Simulation summary

| Compound | Symmetry | System | experiment | Theory | Remark | E_f [eV/atom] |
|---|---|---|---|---|---|---|
| La2TaNbO8 | Cm | 1 + 1 superlattice | - | WC | doubtful: it includes the strain energy of another functional's geometry | -3.33 |
| Ti2CuAl3 | P-6m2 | - | - | RPA@r²SCAN | - | -0.35 |
| Pb2CdSnSe2S2 | P2/m | 2 + 2 superlattice | - | SOGGA | - | -0.48 |
| AlB2-type TiB2 | P6/mmm | - | formation enthalpy = -298.9 kJ/mol (SHS calorimetry) | r²SCAN+rVV10 | doubtful: it includes the strain energy of another functional's geometry | -1.13 |
| B82-Zr2Al | P63/mmc | - | - | r²SCAN | - | -0.40 |
| Nb6CoRh | Pm-3 | 1 + 1 superlattice | - | SevenNet-0 (machine-learned potential) | - | -0.13 |
| Ca2Pd2In | Immm | - | - | r²SCAN | - | -0.75 |
| MnNiAl2 | P4/mmm | - | - | RPA@PBEsol | doubtful: it includes the strain energy of another functional's geometry | -0.41 |
| CoNiSi2 | P21 | - | - | LDA | doubtful: it includes the strain energy of another functional's geometry | -0.63 |
| TiTaWCo | F-43m | - | - | RPA@r²SCAN | - | -0.10 |
| ScInTeSe | Pc | 2 + 2 superlattice | - | PET-OMat-S (machine-learned potential) | - | -1.02 |
| AlGaSe3 | Pmm2 | 1 + 1 superlattice | - | PET-MAD-S 1.6 (machine-learned potential) | - | -0.85 |
| YSeS | Pmmn | 2 + 2 superlattice | - | r²SCAN-L | doubtful: it includes the strain energy of another functional's geometry | -1.81 |
| YSi3 | Cmcm | - | - | r²SCAN | - | -0.35 |
| SrSbO2Br | P21/m | - | - | r²SCAN | - | -2.24 |
| AuSF | C2/m | - | - | LDA | - | -0.50 |
| Cu3Sn | I4/mmm | - | Cu3Sn (ε): formation enthalpy = -30 kJ/mol | HSE | - | -0.02 |
| BaLa2Fe | R3m | - | - | MACE-MPA-0 (machine-learned potential) | - | 0.15 |
| Nb2C | P-3m1 | - | Nb2C (phase not stated): formation enthalpy = -0.6436 eV/atom (298 K) | GGA-PBEsol | - | -0.56 |
| Cd2In2BiSbSe2 | Pm | 1 + 1 superlattice | - | GGA-PBEsol | - | -0.24 |
| Co2AgSn | P4/mmm | - | - | RPA@PBEsol | doubtful: it includes the strain energy of another functional's geometry | 0.24 |
| ZrTiNi2Pd2 | Cmmm | 1 + 1 superlattice | - | GGA-PBEsol | - | -0.47 |
| Tl2Ag2SeS | P21/m | 2 + 2 superlattice | - | r²SCAN | - | -0.30 |
| Fe3Ni3C2 | P321 | 1 + 1 superlattice | - | r²SCAN | doubtful | 0.14 |